First-principles data

| compound | symmetry | functional | density ρ [g/cm³] | energy above the convex hull of competing phases [meV/atom] | cohesive energy of the solid [eV/atom] | electronic DOS g(EF) [per eV per atom] |
|---|---|---|---|---|---|---|
| Y3Te4 | Pm-3m, #221 | r²SCAN+rVV10 | 5.68 | 105 | 4.87 | 0.23 |